Calculated properties

1. Ba2Ag2Bi2Se5S (space group Pm): PBEsol+D3 (remark: doubtful: it includes the strain energy of another functional's geometry) formation energy referenced to the P21/m phases of BaAgBiSe3 and BaAgBiS3 3.244 meV/atom